ZrTi4Ru in No. 12 by DFT-r2SCAN -> C11 230 GPa, C12 94.2 GPa, C13 78.6 GPa, C22 218 GPa, C23 89.4 GPa, C33 218 GPa
CaAg4Zn8 in No. 139 by DFT-r2SCAN -> C11 143 GPa, C12 51.4 GPa, C13 58.9 GPa, C33 124 GPa, C44 19.3 GPa, C66 11.9 GPa
Ag2CuAlO4 in P2/m by DFT-r2SCAN -> C46 0.8 GPa
FeTiTe3 in P21/m by r2SCAN+rVV10 -> C11 35.5 GPa, C12 11.6 GPa, C13 17.2 GPa, C22 61.7 GPa, C23 11.2 GPa, C33 54.0 GPa
TaNiAu in No. 12 by DFT-r2SCAN -> C44 117 GPa, C55 92.9 GPa, C66 73.1 GPa, C15 2.8 GPa, C25 -14.5 GPa, C35 30.7 GPa
SmCoSi2 in No. 63 by DFT-r2SCAN -> C44 81.2 GPa, C55 50.9 GPa, C66 76.0 GPa
Sc2Rh2Al in No. 71 by DFT-r2SCAN -> C44 15.8 GPa, C55 31.0 GPa, C66 51.5 GPa
Y6CoSe5 in No. 12 by DFT-r2SCAN -> C46 10.4 GPa
Zr2VIr3 in No. 194 by DFT-r2SCAN -> C11 430 GPa, C12 132 GPa, C13 156 GPa, C33 404 GPa, C44 68.4 GPa
NbW3Te6Se2 in No. 25 by r2SCAN+rVV10 -> C11 146 GPa, C12 13.2 GPa, C13 30.4 GPa, C22 44.2 GPa, C23 14.5 GPa, C33 143 GPa
lanthanum tantalate (LaTaO4) in No. 14 by DFT-r2SCAN -> C46 -42.5 GPa
Fe4B3 in No. 15 by DFT-r2SCAN -> C11 443 GPa, C12 90.2 GPa, C13 96.5 GPa, C22 392 GPa, C23 137 GPa, C33 417 GPa
L21 YCu2In by DFT-r2SCAN -> C11 140 GPa, C12 71.4 GPa, C44 48.1 GPa
YZrMo4 in No. 216 by DFT-r2SCAN -> C11 228 GPa, C12 142 GPa, C44 54.3 GPa
ScPdCuIn in No. 216 by DFT-r2SCAN -> C11 147 GPa, C12 105 GPa, C44 65.0 GPa
V2Mo5 in No. 12 by DFT-r2SCAN -> C44 83.8 GPa, C55 106 GPa, C66 83.1 GPa, C15 -34.2 GPa, C25 -1.5 GPa, C35 33.7 GPa
GeAsS in No. 52 by r2SCAN+rVV10 -> C11 74.5 GPa, C12 41.3 GPa, C13 13.3 GPa, C22 80.3 GPa, C23 12.4 GPa, C33 24.9 GPa
MgAuIn2 in Cmcm by DFT-r2SCAN -> C44 27.2 GPa, C55 42.0 GPa, C66 9.7 GPa
NaMoSbO5 in No. 14 by DFT-r2SCAN -> C11 78.1 GPa, C12 34.9 GPa, C13 29.4 GPa, C22 57.9 GPa, C23 23.9 GPa, C33 69.3 GPa
YTiO3 in No. 9 by r2SCAN+U -> C46 -1.3 GPa
lithium monosilicide (LiSi) in No. 88 by DFT-r2SCAN -> C16 -0.2 GPa
EuIrGe2 in No. 63 by DFT-r2SCAN -> C11 137 GPa, C12 63.4 GPa, C13 69.1 GPa, C22 180 GPa, C23 98.7 GPa, C33 131 GPa
Cd3ZnTe4 in No. 215 by r2SCAN+rVV10 -> C11 57.5 GPa, C12 38.5 GPa, C44 21.8 GPa
La3BiO7 in Cmcm by DFT-r2SCAN -> C44 50.4 GPa, C55 81.6 GPa, C66 66.1 GPa